Computed values

[r²SCAN] SrPbSeS (P4/mmm, no. 123): electronic permittivity by r2SCAN = 9.91
[r²SCAN] potassium zinc hydride K2Zn3H8 (Pc, no. 7): electronic permittivity by r2SCAN = 3.20
[r²SCAN] Al2TeO6 (P321, no. 150): electronic permittivity by r2SCAN = 3.51
[r²SCAN] Li4Sr2YAlSiN6 (Cm): electronic permittivity by r2SCAN = 4.93
[r²SCAN] Li4Ca3Ge2N6 (C2/m): electronic permittivity by r2SCAN = 4.99
[r²SCAN] phosphorus sesquisulfide (Pnma, no. 62): electronic permittivity by r2SCAN = 4.65
[r²SCAN] NaNdS2 (R-3m): electronic permittivity by r2SCAN = 4.98
[r²SCAN] Ba4Sr3IClF12 (P-6, no. 174): electronic permittivity by r2SCAN = 2.65
[r²SCAN] TaAsO5 (C2, no. 5): electronic permittivity by r2SCAN = 3.57
[r²SCAN] Zn20Ge2Si18AsN39 (P1, no. 1): electronic permittivity by r2SCAN = 5.05
[r²SCAN] YSiTe3 (P21/c, no. 14): electronic permittivity by r2SCAN = 9.92
[r²SCAN] RaZrS3 (Pnma): electronic permittivity by r2SCAN = 8.39
[r²SCAN] Pb2ZnSi2O7 (P42/mnm, no. 136): electronic permittivity by r2SCAN = 3.78
[r²SCAN] MgAlSbTe (P3m1): electronic permittivity by r2SCAN = 7.47
[r²SCAN] W2Sb2O11 (R32): electronic permittivity by r2SCAN = 3.50
[r²SCAN] Ba4BiAuGa6Se10S6 (Pm, no. 6): electronic permittivity by r2SCAN = 6.41